Calculated properties

Crystal  Symmetry  Case  Functional  Remark  Top optical phonon [cm-1]
URhGa₅  P4/mmm  uniaxial strain ∥ [100]: +1.6%  MACE-MPA-0 (machine-learned potential)  without LO-TO splitting  244
Co₃GaC  Pm3̄m  -  MACE-MPA-0 (machine-learned potential)  without LO-TO splitting  563
Bi₂ScS₄Cl  C2/m  -  PET-OMAD-S (machine-learned potential)  without LO-TO splitting  298
SnZrS2Se2  -  sheet  PET-OMat-S (machine-learned potential)  without LO-TO splitting  311